Computed values

Task: estimate the r2SCAN result for Gd2O6W [No. 15].
Answer: calculated band gap 3.0 eV

Task: estimate the HSE06 result for HLaSn [No. 63].
Answer: calculated band gap 0.0 eV